Crystal	Symmetry	Method	Result
RaAl(BO3)F2	P-62c	DFT-r2SCAN	distance between the nearest boron and oxygen atoms 1.37 Å; distance between the nearest aluminum and oxygen atoms 1.79 Å; distance between the nearest aluminum and fluorine atoms 1.85 Å; distance between the nearest radium and fluorine atoms 2.91 Å
Nd1 S6 Sm3	#11	r2SCAN+rVV10	distance between the nearest samarium and sulfur atoms 2.71 Å; distance between the nearest neodymium and sulfur atoms 2.90 Å
Au2 Cu1 Pt1	#99	DFT-r2SCAN	distance between the nearest platinum and copper atoms 2.60 Å; distance between the nearest copper and gold atoms 2.68 Å; shortest Au–Au distance 2.86 Å
C1 Ga1 Nb1 Ta1	#186	DFT-r2SCAN	distance between the nearest tantalum and carbon atoms 2.17 Å; distance between the nearest niobium and carbon atoms 2.19 Å; distance between the nearest tantalum and gallium atoms 2.82 Å
Ir8 Mg3 Sc1	#156	DFT-r2SCAN	shortest Ir–Ir distance 2.51 Å; distance between the nearest scandium and iridium atoms 2.97 Å; distance between the nearest magnesium and iridium atoms 2.98 Å
Ir1 Mn1 O6	#5	r2SCAN+rVV10	distance between the nearest manganese and oxygen atoms 1.85 Å; distance between the nearest iridium and oxygen atoms 1.87 Å
FeNi4Ga	C2/m	DFT-r2SCAN	distance between the nearest iron and nickel atoms 2.46 Å; shortest Ni–Ni distance 2.46 Å; distance between the nearest nickel and gallium atoms 2.48 Å
Bi1 F6 Fe1	#148	r2SCAN+U	distance between the nearest iron and fluorine atoms 1.94 Å; distance between the nearest bismuth and fluorine atoms 2.27 Å
Rb2 S6 Sc1 U2	#12	r2SCAN+rVV10	distance between the nearest scandium and sulfur atoms 2.62 Å; distance between the nearest uranium and sulfur atoms 2.74 Å; distance between the nearest rubidium and sulfur atoms 3.31 Å
Ca1 In1 Se4 Yb1	#62	r2SCAN+rVV10	distance between the nearest indium and selenium atoms 2.55 Å; distance between the nearest ytterbium and selenium atoms 2.84 Å; distance between the nearest calcium and selenium atoms 2.91 Å
Ag1 Au8 Cu2	#65	DFT-r2SCAN	shortest Cu–Cu distance 2.44 Å; distance between the nearest copper and gold atoms 2.54 Å; shortest Au–Au distance 2.73 Å; distance between the nearest silver and gold atoms 2.77 Å
Ba2 F2 Ge1 Te2	#115	r2SCAN+rVV10	distance between the nearest barium and fluorine atoms 2.65 Å; distance between the nearest germanium and tellurium atoms 2.91 Å
Dy2 Li3 Se6 Tm1	#12	DFT-r2SCAN	distance between the nearest lithium and selenium atoms 2.82 Å; distance between the nearest thulium and selenium atoms 2.82 Å; distance between the nearest dysprosium and selenium atoms 2.85 Å
Cu1 Rh3 Zr4	#47	DFT-r2SCAN	distance between the nearest zirconium and rhodium atoms 2.81 Å; distance between the nearest zirconium and copper atoms 2.82 Å
Ca1 Cl6 In1 V1	#149	r2SCAN+U+rVV10	distance between the nearest vanadium and chlorine atoms 2.40 Å; distance between the nearest calcium and chlorine atoms 2.72 Å; distance between the nearest indium and chlorine atoms 3.10 Å
V7Ir6	R-3m	DFT-r2SCAN	shortest V–V distance 2.14 Å; distance between the nearest vanadium and iridium atoms 2.48 Å